Simulation summary

r2SCAN gives a (310)-oriented WTi3O surface (space group Pm-3m, No. 221) a surface energy per unit area of 2.17 J/m2.